First-principles data

monoclinic MoVSn$_{2}$Se$_{8}$ in Pm / LAK / D(E) averaged from about 0.4 eV below to about 0.4 eV above E$_{F}$ 0.330 states/eV per atom
trigonal InGaS$_{2}$ in P-3m1 / GW (G0W0 from PBE) / computed direct band gap 1.927 eV
orthorhombic ScNbO$_{4}$ in Cmmm, under uniaxial strain of -1.5% in the [010] direction / DFT (PBE) / lattice parameter along the a axis 6.700 angstrom / lattice constant b 6.815 angstrom / cell length c 3.148 angstrom / calculated density 4.664 g/cm^3 / mean nearest-neighbour (NN) spacing 2.007 angstrom / minimum first-shell distance around O 1.964 angstrom
hcp Cu in P6$_{3}$/mmc, (10-10) in-plane biaxial strain of +0.75% / DFT (LDA) / D(E) averaged from about 0.2 eV below to about 0.2 eV above E$_{F}$ 0.305 states/eV per atom / average Fermi velocity 10.12 10⁵ m/s / total energy per atom referenced to zero strain 1.286 meV atom⁻¹ / average in-plane stress (tensile positive) 2.166 GPa